Crystal; Space group; System; observed; Method; Remark; Result
ordered NaSbTe0.5Se1.5; No. 1; -; -; r2SCAN; -; average electron effective mass 0.25 m₀
Cd6SSe3Te2; No. 156; -; -; PBEsol; -; atomic volume 23.2 Å³/atom
Sc2SnGeO5; P3m1; -; -; HSE06; -; "strong optical absorption onset E_onset at 10 μm⁻¹ 0.510 eV; R at 589 nm 23.70 %; refractive index at a wavelength of 589 nm 2.631; imaginary part of the refractive index at 589 nm 0.780; refractive index at a wavelength of 193 nm 2.358; imaginary part of the refractive index at 193 nm 1.658"
Pd5P; No. 12; -; -; PBEsol; -; average P-site bond length (8 nearest neighbors) 2.456 Å
GeH3Cl; No. 36; pressure: 2 GPa; -; rVV10; without LO-TO splitting; highest optical phonon frequency at Γ 2172 1/cm
hexagonal CdSe; -; strained +2.25% in shear between [11-20] and [0001]; "unstrained CdSe (P63mc): hole mass 0.6 m_e (density-of-states); unstrained CdSe (α, P63mc): band gap 1.74 eV (298 K)"; HSE06; -; "calculated minimum direct band gap 1.503 eV; hole effective mass m_h* harmonically averaged over directions 0.301 m₀; strain-induced change in total energy 0.641 meV atom⁻¹; shearing stress (τ) 0.315 GPa"
PtCo2PdGe2; No. 156; -; -; PET-OMat-S (machine-learned potential); -; atomic volume 14.0 Å³/atom
BaBi2HfO6; R3; -; -; HSE06; -; atomic volume 16.4 Å³/atom
Au5Mo3; No. 65; in the unit cell of Cr3Au5; -; PBEsol+DMFT; -; "largest long-lived d-shell local moment in the paramagnetic state 0.747 μB; instantaneous d-shell moment (maximum over sites) 2.030 μB; effective mass enhancement 1.429"
ordered TiS0.5Te0.75Se0.75; No. 6; in the unit cell of W4S2Te3Se3; -; HSE06; -; calculated band gap 0.00 eV
Ba3Nb2ZrO9; P-3m1; -; -; PBEsol; -; DOS near E_F (about ±0.4 eV) 0.227 states/eV per atom
IrCoTa; No. 25; -; -; PBEsol; -; "DOS near E_F (about ±0.4 eV) 0.612 states/eV per atom; total energy with respect to the Pmmm-ordered phase 10.49 meV atom⁻¹"